{"formula": "initially bare Cu(110), then modified (added Cl: 11.2 per nm²)", "case": "recoil ejection of Cl from the surface, kick along the outward normal to the Cl atom, which has 2 Cl-Cu bonds to the surface and is outermost, 0.72 nm² cell at 0 K", "xc": "r²SCAN", "mean chlorine-copper bond length to the surface before the kick [Å]": 2.23, "net Bader charge of the kicked chlorine atom prior to recoil [e]": -0.53, "mean Bader charge on the bonded Cu neighbors before the kick [e]": 0.52}